Simulation summary

r2SCAN+rVV10 gives VSe3 (P21/m) a shortest Se–Se distance of 2.28 Å and a NN V–Se separation of 2.54 Å.